Calculated properties

- TiSnBr6 (#12): r2SCAN+D3(BJ) formation energy -1.3 eV atom⁻¹
- Au4AgGa (Cmmm): HSE formation energy -0.1 eV atom⁻¹